Calculated properties

Compound  Symmetry  System  expt.  Method  Remark  Result
Al₄In₄As₅Sb₃  #8  P-on-As substitution (PAs) (site 3 of 5), 1 in 10  -  DFT (LDA)  doubtful: it includes the strain energy of another functional's geometry  substitution energy 0.0 eV
Ru4Ni  Immm  (010) surface, 5.5 Å film  -  DFT-PBEsol  -  work function 5.0 eV
NiSr₄O₆  #167  Se-on-O substitution (SeO), 8.33% Se  -  r2SCAN+rVV10  doubtful: the moment doesn't fit the electron count, so bands are partly filled on this k-mesh  calculated widest gap near the Fermi level 0.571 eV; calculated gap between filled and empty levels 0.000 eV
AgAuMg₂  #225  Cd-on-Mg substitution (CdMg), 1 in 16  -  DFT (r2SCAN)  -  density of states within about 0.4 eV of the Fermi level 0.260 states/eV per atom
MnCdAl4O8  F-43m  -  -  hybrid DFT (HSE06)  -  transverse speed of sound in a polycrystal 4.111 km/s; elastic Debye temperature 632.5 K
MnGe₂  #140  Zn-on-Mn substitution (ZnMn), 1 in 8  -  DFT-PBEsol  -  density of states within about 0.4 eV of the Fermi level 0.636 states/eV per atom; spin polarisation near the Fermi level 4.16 %; largest spin moment on one atom 1.520 μB
BiLa₄As₂Te  #10  -  -  BEEF-vdW  -  density of states within about 0.4 eV of the Fermi level 0.397 states/eV per atom
Zn₂Cd₃S₃Te₂  #8  Al-on-Cd substitution (AlCd) (site 2 of 3), 1 in 9  -  WC  -  calculated widest gap near the Fermi level 0.500 eV; calculated gap between filled and empty levels 0.000 eV
Cu₅Pt₂Ge  #55  (100) facet, 5.2 Å film  -  DFT-PBEsol  -  work function 4.7 eV
WO3  P-421m  Zr substituting for W, 1 in 8  -  hybrid DFT (HSE06)  doubtful: it includes the strain energy of another functional's geometry  substitution energy 2.1 eV
AgRh₂Ba₄  #122  Pt-on-Ag substitution (PtAg), 1 in 4  -  DFT (r2SCAN)  -  substitution energy -1.3 eV
Mg6CdZnO8  Cmmm  Cu substituting for Mg (site 2 of 2), 1 in 12  -  DFT (r2SCAN)  -  lattice constant a 6.103 Å; lattice constant b 17.13 Å; lattice constant c 3.039 Å; mean distance from the doped site to its 6 nearest neighbours 2.140 Å; change in volume per atom 0.086 %
ZnS  Cm  Co substituting for Zn (site 2 of 5), 1 in 15  undoped ZnS (β (cubic)): band gap = 3.6 eV (direct)  hybrid DFT (HSE06)  -  calculated widest gap near the Fermi level 3.240 eV; calculated gap between filled and empty levels 3.240 eV; net spin moment of the cell 3 μB; largest spin moment on one atom 2.594 μB
Cu₇Ag₂  #139  (001) facet, 15.2 Å film  -  hybrid DFT (HSE06)  doubtful: it includes the strain energy of another functional's geometry  surface energy 0.8 J/m2
Ga₂Pd₉Mn  #123  -  -  DFT-PBEsol  not the ground state  density of states within about 0.4 eV of the Fermi level 0.771 states/eV per atom; spin polarisation near the Fermi level 6.83 %; largest spin moment on one atom 3.748 μB
Sn₂Ni  #140  -  -  DFT (r2SCAN)  -  density of states within about 0.4 eV of the Fermi level 0.427 states/eV per atom